Simulation summary

Ba4Au3Si20 [Pm-3n], (110) surface, ending in half a plane of BaAu over Si by r2SCAN -> displacement of surface barium atoms away from the middle of the slab -0.46 Å, displacement of surface gold atoms away from the middle of the slab -0.48 Å
hexagonal lanthana, Ge-for-La substitution next to an Y-for-La substitution by HSE06 (remark: shallow levels aren't counted) -> max. stable charge state 1 e
monoclinic CuAsO4 [C2/m, No. 12], missing O atom, Wyckoff position 4i (0.15, 0, 0.59), chemical potentials set by the decomposition products by r2SCAN+rVV10 with HSE06 band edges (remark: further charges may be stable) -> charge-state +2 formation energy (EF at the VB maximum) -0.68 eV
orthorhombic YAgSe2 [P212121, No. 19], F-for-Se substitution, 4a (0.23, 0.99, 0.53) by HSE06 -> (+1/-1) transition level above the valence band 1.43 eV, (+1/-1) transition level below the conduction band 0.63 eV
β-tantalum oxynitride(001) slab [P21/c, No. 14], terminated by N over O, from the bulk band edges by r2SCAN -> VBM depth below vacuum 7.33 eV
NiAs-type aluminum arsenide(10-11) slab, terminated by a half layer of Al over As by r2SCAN -> displacement of surface aluminum atoms away from the middle of the slab -0.96 Å
cubic SiC (silicon carbide) [F-43m, No. 216], diffusion of interstitial N, 3C, q = 0, unpaired electrons: 1 by HSE06 -> energy barrier for three-dimensional migration 2.09 eV
D022 TaPd3(112) slab, terminated by TaPd3 over TaPd3 by r2SCAN -> WF 4.89 eV
Sc2WO6 [P42/mnm], interstitial Sc by r2SCAN with HSE06 band edges (remark: further charges may be stable) -> PL FWHM (300 K, hole capture, initial charge +2) 0.68 eV
monoclinic C16H12N2O5Pb(021) slab [C2/c, No. 15], terminated by H (out of PbOH2) over H (out of CH), CH (out of C2H4), C (out of C2O), a half layer of C, CH, H, CO (out of C2O), CH3 (out of C2H4), C, CH, C (out of CH), C2N, PbOH (out of PbOH2) and N by r2SCAN+rVV10 -> displacement of surface hydrogen atoms away from the middle of the slab -0.03 Å
CsCl-type GdCd(100) slab [Pm-3m, No. 221], terminated by Gd over Cd by r2SCAN -> WF 3.29 eV
YSbS3 [P21/m], Sn on Sb's site, in the growth that favours it most by r2SCAN+rVV10 with HSE06 band edges -> formation energy with the Fermi level at midgap 0.25 eV
pseudolyonsite (copper(II) orthovanadate), neutral missing O atom, Wyckoff position 4e at (0.02, 0.74, 0.55), O-rich limit by r2SCAN -> net magnetic moment change Δμ 2.2 μ_B
zeta-niobium(V) oxide(111) slab, terminated by O over O and O, from the bulk band edges by r2SCAN -> VBM depth below vacuum 7.54 eV [experimental value: Nb2O5 (phase not stated): ionisation energy = 7.79 eV]
monoclinic La2CuSbS6(11-1) slab [P21/c, No. 14], terminated by S over Cu2Sb2 and, on the other side, terminated by 3 S over La by r2SCAN -> averaged surface energy E_surf 0.46 J/m^2, half the trace of the mean surface stress tensor (tensile positive) 0.9 N/m
cubic GaAl3P4 [P-43m, No. 215], vanadium-for-Ga substitution, under the most favorable growth conditions for the defect by r2SCAN with HSE06 band edges -> formation energy with the Fermi level at midgap 1.58 eV
LaPdAl4 [Cmcm], (010) surface, ending in 2 Al over Al by r2SCAN -> WF 4.18 eV
orthorhombic Sr2BN2F [Pnma, No. 62], missing B atom by r2SCAN with HSE06 band edges -> PL FWHM (300 K, hole capture, initial charge 0) 0.59 eV
monoclinic HfZrO4 (HZO) [Pc, No. 7], Ta-for-Hf substitution next to an Y-for-Zr substitution, ordered mixed crystal by PBE0 (remark: some electrons of Ta_Hf–Y_Zr(-3) may be the host's own; some electrons of Ta_Hf–Y_Zr(-4) may be the host's own) -> (-3/-4) transition level above the valence band 5.70 eV
orthorhombic K2AgSbS4 [Pnn2, No. 34], missing Ag atom, 2a (0, 0, 0.51) by r2SCAN+rVV10 with HSE06 band edges (remark: further charges may be stable) -> number of unpaired electrons per defect of charge 0 1, number of unpaired electrons per defect of charge -1 0.00
α-strontium metasilicate, N-for-O substitution, at (0.11, 0.31, 0.75), Wyckoff 8f, defect E_form minimized over allowed chemical potentials by r2SCAN with HSE06 band edges (remark: further charges may be stable) -> charge-state 0 formation energy (EF at the VB maximum) 2.17 eV, charge-state -1 formation energy (EF at the VB maximum) 4.64 eV
orthorhombic MnB4 (manganese tetraboride) [Pnnm, No. 58], (101) surface plane, terminated by B over B and Mn by r2SCAN -> surface energy γ 2.07 J/m^2
211 MAX phase chromium aluminum carbide, Zr as a dilute alloying solute by r2SCAN (remark: it replaces Cr; with a chemical potential of -0.06 eV for the replaced atom) -> solution energy relative to the elemental solute -0.06 eV
RbF (rubidium fluoride), migration of the Rb vacancy, rock-salt, q = -1 by HSE06 -> Em (shortest jump, 3.99 Å) 0.70 eV